Calculated properties

According to r2SCAN meta-GGA, Ti₃C₂Sb [P6₃/mmc] has an elastic stiffness C11 of 300 GPa, an elastic stiffness C12 of 132 GPa, an elastic stiffness C13 of 90.6 GPa, an elastic stiffness C33 of 301 GPa and an elastic stiffness C44 of 105 GPa.
At the r2SCAN+rVV10 level, K₃CeY₂S₆ [C2/m] shows a conduction-band effective mass of 0.76 m₀.